First-principles data

At the r²SCAN+rVV10 level, the ligand transfer F* + Si(CH3)3(NMe2) → NMe2* + SiF(CH3)3, which hands NMe2 to a top Sc atom (originally bonded to 5 F) on five-coordinate site of ScF3(100) (cell area 1.62 nm²) shows a r(N-Sc) at the TS, bond formed of 2.10 Å, a r(Si-F) at the TS, bond formed of 1.83 Å, a silicon-nitrogen distance in the transition-state geometry, for the bond that breaks of 2.74 Å and a lower bound on the imaginary frequency of the transition state of 131 1/cm.